Crystal	Space group	Theory	G [GPa]	Elastic modulus (E) [GPa]
Zn4Cr3P8O28Te	P1	r²SCAN+U	34	85
AgInCr4S8	F-43m	r2SCAN	35	93
AuBiAs	P213	r2SCAN	24	66
Hf4SiN2	Cmcm	r2SCAN	109	277